First-principles data

Compound	Space group	Method	Result
Nb4C3	Pm-3m	r²SCAN	formation energy -0.50 eV per atom
ZrSeS<sub>2</sub>	P2<sub>1</sub>/m, No. 11	HSE06+D3	theoretical least direct gap 1.61 eV; density 4.77 g/cm³; energy above competing phases -8 meV/atom